Calculated properties

1. rutile magnesium difluoride (P42/mnm, no. 136): HSEsol highest zone-centre mode frequency (LO/TO splitting included) 630 cm-1
2. wurtzite BeO (P63mc): r2SCAN+D3 highest zone-centre mode frequency (LO/TO splitting included) 1123 cm-1 [experiment: zone-centre LO phonon 1097 cm⁻¹ (wurtzite (bromellite), E1)]
3. powellite (calcium molybdenum oxide): PBE+D3 highest zone-centre mode frequency (LO/TO splitting included) 892 cm-1
4. rock-salt lithium chloride (Fm-3m, no. 225): r2SCAN0 highest zone-centre mode frequency (LO/TO splitting included) 407 cm-1, ωLO(Γ) 407 cm-1 [experiment: zone-centre LO phonon 398 cm⁻¹ (derived from TO frequency and measured dielectric constants, Lyddane-Sachs-Teller relation)]
5. orthorhombic terbium manganite: revPBE+D3 highest zone-centre mode frequency (LO/TO splitting included) 666 cm-1
6. 3C-carborundum: r2SCAN highest zone-centre mode frequency (LO/TO splitting included) 979 cm-1, ωLO(Γ) 979 cm-1 [experiment: zone-centre LO phonon 972.7 cm⁻¹ (3C, Raman scattering)]
7. Ba2YCu3O7 (yttrium barium cuprate) (Pmmm, no. 47): BEEF-vdW (remark: the same as without the splitting, since it is a metal in BEEF-vdW) highest zone-centre mode frequency (LO/TO splitting included) 542 cm-1
8. schafarzikite (FeSb2O4): HSE06 highest zone-centre mode frequency (LO/TO splitting included) 748 cm-1
9. scheelite-type barium molybdate(VI) (I41/a, no. 88): r2SCANh highest zone-centre mode frequency (LO/TO splitting included) 930 cm-1
10. alpha-elemental tin: revPBE (remark: the same as without the splitting, since it has no polar mode) highest zone-centre mode frequency (LO/TO splitting included) 168 cm-1 [experiment: zone-centre LO phonon 6 THz (α (diamond type))]
11. ZrS3 (zirconium trisulphide) (P21/m, no. 11): r2SCAN highest zone-centre mode frequency (LO/TO splitting included) 541 cm-1
12. HoPO4 (holmium(III) phosphate) (I41/amd, no. 141): r2SCAN+D4 highest zone-centre mode frequency (LO/TO splitting included) 1194 cm-1
13. YAG (yttrium aluminium garnet): PBEsol, harmonic, on the crystal relaxed again in that highest zone-centre mode frequency (LO/TO splitting included) 847 cm-1
14. 1T-vanadium(IV) selenide: BLYP (remark: it relaxed far from the starting structure; the same as without the splitting, since it is a metal in BLYP) highest zone-centre mode frequency (LO/TO splitting included) 281 cm-1
15. rock-salt thulium(II) telluride (Fm-3m, no. 225), explicit 4f valence electrons: PBE (remark: the same as without the splitting, since it is a metal in PBE) highest zone-centre mode frequency (LO/TO splitting included) 119 cm-1 [experiment: zone-centre LO phonon 146 cm⁻¹ (IR reflectivity)]
16. 1T-platinum disulphide: PBE+D3 (remark: the same as without the splitting, since it is a metal in PBE+D3) highest zone-centre mode frequency (LO/TO splitting included) 331 cm-1
17. CdCl2 (cadmium dichloride) (R-3m, no. 166): r2SCAN+rVV10, harmonic highest zone-centre mode frequency (LO/TO splitting included) 238 cm-1
18. NaCl (common salt): RPBE highest zone-centre mode frequency (LO/TO splitting included) 234 cm-1, ωLO(Γ) 234 cm-1 [experiment: zone-centre LO phonon 264 cm⁻¹ (cubic)]
19. Sn4As3 (R-3m): rVV10 (remark: the same as without the splitting, since it is a metal in rVV10) highest zone-centre mode frequency (LO/TO splitting included) 159 cm-1
20. wulfenite (lead molybdenum oxide): HSEsol highest zone-centre mode frequency (LO/TO splitting included) 931 cm-1
21. magnetite (triiron tetraoxide): revPBE+D3 (remark: D3 may have made this false; the same as without the splitting, since it is a metal in revPBE+D3) highest zone-centre mode frequency (LO/TO splitting included) 619 cm-1
22. rock-salt cadmium monoxide: HSE06+D3 highest zone-centre mode frequency (LO/TO splitting included) 490 cm-1, ωLO(Γ) 490 cm-1 [experiment: zone-centre LO phonon 527 cm⁻¹ (cubic)]
23. K2SO4 (dipotassium sulfate) (Pnma, no. 62): RPBE highest zone-centre mode frequency (LO/TO splitting included) 1116 cm-1
24. brucite MDH: BLYP highest zone-centre mode frequency (LO/TO splitting included) 3742 cm-1